DFT-r2SCAN gives BaCa(CO3)2 in P21/m a calculated energy gap of 5.4 eV.
DFT-r2SCAN gives Fe4NiGe2 in R-3m a net magnetization of 1.41 T and a spin polarization at EF of 4 %.
DFT-r2SCAN gives TaNbO₄ in C2/m a 44 component of the elastic stiffness tensor in Voigt notation of 39.9 GPa, a 55 component of the elastic stiffness tensor in Voigt notation of 52.3 GPa, a 66 component of the elastic stiffness tensor in Voigt notation of 54.7 GPa, a 15 component of the elastic stiffness tensor in Voigt notation of -2.4 GPa, a 25 component of the elastic stiffness tensor in Voigt notation of 2.0 GPa and a 35 component of the elastic stiffness tensor in Voigt notation of -6.1 GPa.
DFT-r2SCAN gives the 121Sb Mössbauer spectrum of Cr5Sb4 in I4/m an antimony isomer shift referenced to InSb of -0.08 mm/s, a quadrupole coupling eQV_zz at the Sb site of -3.75 mm/s, a main component Vzz of the EFG tensor at Sb of 8.56 ×10²¹ V/m² and an asymmetry parameter of the electric field gradient at Sb of 0.15.
r2SCAN+U gives Rb₂U₃NpO₁₂ in C2/m a calculated minimum direct band gap of 1.50 eV and a calculated fundamental gap including spin–orbit effects of 1.17 eV.
DFT-HSE06 predicts that FrMoCl₆ in C2/c has a calculated energy gap of 1.2 eV.
r2SCAN+U predicts that SrCuMg(PO₄)₂ in P-1 has a calculated energy gap of 2.6 eV.
DFT-r2SCAN predicts that perovskite CaNiH₃ has an Im ε_inter at ħω = 0.5 eV of 30, an Im ε_inter at ħω = 0.75 eV of 6.2, an Im ε_inter at ħω = 1 eV of 1.7, an Im ε_inter at ħω = 1.25 eV of 0.59, an Im ε_inter at ħω = 1.5 eV of 0.21 and an Im ε_inter at ħω = 2 eV of 0.45.